With collision-limit rate theory on ωB97M-V//ωB97X-D3(BJ), we obtain for the gas-phase insertion ZrCl4 + SiCl2 → Zr(SiCl3)Cl3 (remark: this method missed its lab check on rates; no saddle was found, and the real rate may be far lower; may be far slower at low pressure; the bond is only partly broken in the product) a log10 of an upper bound on the reaction probability per collision (100 °C, high-pressure limit) of -0.3, a log10 of an upper bound on the reaction probability per collision (200 °C, high-pressure limit) of -1.1, a log10 of an upper bound on the reaction probability per collision (300 °C, high-pressure limit) of -1.7 and a log10 of an upper bound on the reaction probability per collision (400 °C, high-pressure limit) of -2.1.

With collision-limit rate theory on ωB97M-V//ωB97X-D3(BJ), we obtain for the gas-phase reaction CuI + HCOOH → Cu(HCOO) + HI (remark: this method missed its lab check on rates; no saddle was found, and the real rate may be far lower) a log10 of an upper bound on the reaction probability per collision (100 °C, high-pressure limit) of -12.2, a log10 of an upper bound on the reaction probability per collision (200 °C, high-pressure limit) of -9.7, a log10 of an upper bound on the reaction probability per collision (300 °C, high-pressure limit) of -8.1 and a log10 of an upper bound on the reaction probability per collision (400 °C, high-pressure limit) of -7.0.

With collision-limit rate theory on ωB97M-V//ωB97X-D3(BJ), we obtain for gas-phase ligand exchange between ScBr3 and AlH(CH3)2 to form ScHBr2 and Al(CH3)2Br (remark: not checked against measurements; no saddle was found, and the real rate may be far lower; the pair may be trapped as a complex) a log10 of an upper bound on the reaction probability per collision (100 °C, high-pressure limit) of -5.4, a log10 of an upper bound on the reaction probability per collision (200 °C, high-pressure limit) of -4.0, a log10 of an upper bound on the reaction probability per collision (300 °C, high-pressure limit) of -3.1 and a log10 of an upper bound on the reaction probability per collision (400 °C, high-pressure limit) of -2.5.

Calculations on the gas-phase ligand exchange WO2Cl2 + BH3 → WH(O)2Cl + BH2Cl with collision-limit rate theory on ωB97M-V//ωB97X-D3(BJ) (remark: not checked against measurements; no saddle was found, and the real rate may be far lower) yield a log10 of an upper bound on the reaction probability per collision (100 °C, high-pressure limit) of -2.3, a log10 of an upper bound on the reaction probability per collision (200 °C, high-pressure limit) of -1.6, a log10 of an upper bound on the reaction probability per collision (300 °C, high-pressure limit) of -1.2 and a log10 of an upper bound on the reaction probability per collision (400 °C, high-pressure limit) of -0.9.

Calculations on the gas-phase ligand exchange TiBr4 + BH3 → TiHBr3 + BH2Br with collision-limit rate theory on ωB97M-V//ωB97X-D3(BJ) (remark: not checked against measurements; no saddle was found, and the real rate may be far lower) yield a log10 of an upper bound on the reaction probability per collision (100 °C, high-pressure limit) of -8.7, a log10 of an upper bound on the reaction probability per collision (200 °C, high-pressure limit) of -6.5, a log10 of an upper bound on the reaction probability per collision (300 °C, high-pressure limit) of -5.1 and a log10 of an upper bound on the reaction probability per collision (400 °C, high-pressure limit) of -4.0.

With collision-limit rate theory on ωB97M-V//ωB97X-D3(BJ) (ωB97X-V for some structures), we obtain for the gas-phase reaction MoCl5 + HCOOH → Mo(HCOO)Cl4 + HCl (remark: this method missed its lab check on rates; no saddle was found, and the real rate may be far lower) a log10 of an upper bound on the reaction probability per collision (100 °C, high-pressure limit) of -0.1, a log10 of an upper bound on the reaction probability per collision (200 °C, high-pressure limit) of -0.2, a log10 of an upper bound on the reaction probability per collision (300 °C, high-pressure limit) of -0.3 and a log10 of an upper bound on the reaction probability per collision (400 °C, high-pressure limit) of -0.4.

With collision-limit rate theory on ωB97M-V//ωB97X-D3(BJ), we obtain for gas-phase ligand exchange between ScBr3 and AlCl3 to form ScBr2Cl and AlBrCl2 (remark: not checked against measurements; no saddle was found, and the real rate may be far lower; the pair may be trapped as a complex) a log10 of an upper bound on the reaction probability per collision (100 °C, high-pressure limit) of -0.1, a log10 of an upper bound on the reaction probability per collision (200 °C, high-pressure limit) of -0.1 and a log10 of an upper bound on the reaction probability per collision (300 °C, high-pressure limit) of -0.1.

Calculations on the gas-phase ligand exchange RuCp2 + Al(CH3)3 → Ru(CH3)Cp + Al(CH3)2Cp with collision-limit rate theory on ωB97M-V//ωB97X-D3(BJ) (remark: not checked against measurements; no saddle was found, and the real rate may be far lower; one step's saddle wasn't found in DFT) yield a log10 of an upper bound on the reaction probability per collision (100 °C, high-pressure limit) of -39.2, a log10 of an upper bound on the reaction probability per collision (200 °C, high-pressure limit) of -30.3, a log10 of an upper bound on the reaction probability per collision (300 °C, high-pressure limit) of -24.6 and a log10 of an upper bound on the reaction probability per collision (400 °C, high-pressure limit) of -20.5.

Calculations on the reaction Al(CH3)2Cl(g) + SiH3N(CH3)2(g) → Al(N(CH3)2)(CH3)2(g) + SiH3Cl(g) (ligand exchange) with collision-limit rate theory on ωB97M-V//ωB97X-D3(BJ) (remark: not checked against measurements; no saddle was found, and the real rate may be far lower) yield a log10 of an upper bound on the reaction probability per collision (100 °C, high-pressure limit) of -6.1, a log10 of an upper bound on the reaction probability per collision (200 °C, high-pressure limit) of -5.1, a log10 of an upper bound on the reaction probability per collision (300 °C, high-pressure limit) of -4.4 and a log10 of an upper bound on the reaction probability per collision (400 °C, high-pressure limit) of -4.0.

With collision-limit rate theory on ωB97M-V//ωB97X-D3(BJ), we obtain for the gas-phase protolysis Ni(tmeda)Cl2 + CH3OH → Ni(tmeda)(CH3O)Cl + HCl (tmeda: tetramethylethylenediamine) (remark: this method missed its lab check on rates; no saddle was found, and the real rate may be far lower) a log10 of an upper bound on the reaction probability per collision (100 °C, high-pressure limit) of -15.0, a log10 of an upper bound on the reaction probability per collision (200 °C, high-pressure limit) of -12.0, a log10 of an upper bound on the reaction probability per collision (300 °C, high-pressure limit) of -10.0 and a log10 of an upper bound on the reaction probability per collision (400 °C, high-pressure limit) of -8.7.

Calculations on gas-phase ligand exchange between ScBr3 and AlI3 to form ScBr2I and AlBrI2 with collision-limit rate theory on ωB97M-V//ωB97X-D3(BJ) (remark: not checked against measurements; no saddle was found, and the real rate may be far lower; the pair may be trapped as a complex) yield a log10 of an upper bound on the reaction probability per collision (100 °C, high-pressure limit) of -0.1, a log10 of an upper bound on the reaction probability per collision (200 °C, high-pressure limit) of -0.1, a log10 of an upper bound on the reaction probability per collision (300 °C, high-pressure limit) of -0.1 and a log10 of an upper bound on the reaction probability per collision (400 °C, high-pressure limit) of -0.1.

Calculations on the gas-phase protolysis CuCl + CH3CH(CH3)OH → Cu(CH3CH(CH3)O) + HCl with collision-limit rate theory on ωB97M-V//ωB97X-D3(BJ) (remark: this method missed its lab check on rates; no saddle was found, and the real rate may be far lower; the pair may be trapped as a complex) yield a log10 of an upper bound on the reaction probability per collision (100 °C, high-pressure limit) of -17.8, a log10 of an upper bound on the reaction probability per collision (200 °C, high-pressure limit) of -14.3, a log10 of an upper bound on the reaction probability per collision (300 °C, high-pressure limit) of -11.9 and a log10 of an upper bound on the reaction probability per collision (400 °C, high-pressure limit) of -10.3.

Calculations on the gas-phase reaction SnCl2 + CH3OH → Sn(CH3O)Cl + HCl with collision-limit rate theory on ωB97M-V//ωB97X-D3(BJ) (remark: this method missed its lab check on rates; no saddle was found, and the real rate may be far lower) yield a log10 of an upper bound on the reaction probability per collision (100 °C, high-pressure limit) of -7.7, a log10 of an upper bound on the reaction probability per collision (200 °C, high-pressure limit) of -6.2, a log10 of an upper bound on the reaction probability per collision (300 °C, high-pressure limit) of -5.3 and a log10 of an upper bound on the reaction probability per collision (400 °C, high-pressure limit) of -4.6.

With collision-limit rate theory on ωB97M-V//ωB97X-D3(BJ), we obtain for gas-phase ligand exchange between Ir(CH2CHCH2)(CO)3 and AlCl3 to form IrCl(CO)3 and Al(CH2CHCH2)Cl2 (remark: not checked against measurements; no saddle was found, and the real rate may be far lower; one step's saddle wasn't found in DFT) a log10 of an upper bound on the reaction probability per collision (100 °C, high-pressure limit) of -9.1, a log10 of an upper bound on the reaction probability per collision (200 °C, high-pressure limit) of -6.8, a log10 of an upper bound on the reaction probability per collision (300 °C, high-pressure limit) of -5.3 and a log10 of an upper bound on the reaction probability per collision (400 °C, high-pressure limit) of -4.3.

With collision-limit rate theory on ωB97M-V//ωB97X-D3(BJ), we obtain for gas-phase ligand exchange between MoO2I2 and Al(CH3)2Cl to form MoO2ClI and Al(CH3)2I (remark: not checked against measurements; no saddle was found, and the real rate may be far lower) a log10 of an upper bound on the reaction probability per collision (100 °C, high-pressure limit) of -1.5, a log10 of an upper bound on the reaction probability per collision (200 °C, high-pressure limit) of -1.1, a log10 of an upper bound on the reaction probability per collision (300 °C, high-pressure limit) of -0.9 and a log10 of an upper bound on the reaction probability per collision (400 °C, high-pressure limit) of -0.7.

With collision-limit rate theory on ωB97M-V//ωB97X-D3(BJ), we obtain for the gas-phase ligand exchange BF3 + AlCl3 → BClF2 + AlCl2F (remark: not checked against measurements; no saddle was found, and the real rate may be far lower) a log10 of an upper bound on the reaction probability per collision (100 °C, high-pressure limit) of -4.7, a log10 of an upper bound on the reaction probability per collision (200 °C, high-pressure limit) of -3.5, a log10 of an upper bound on the reaction probability per collision (300 °C, high-pressure limit) of -2.7 and a log10 of an upper bound on the reaction probability per collision (400 °C, high-pressure limit) of -2.1.